gas-phase dissociative electron attachment e⁻ + MoCp2Me2 → MoCp2Me + CH3⁻ / ωB97M-V//ωB97X-D3(BJ) (remark: not checked against measurements) / thermochemical onset at 0 K 1.76 eV
gas-phase negative ion formation via e⁻ + InCl(OH)2 → In(OH)2 + Cl⁻ / ωB97M-V//ωB97X-D3(BJ) (remark: not checked against measurements) / thermochemical onset at 0 K 0.20 eV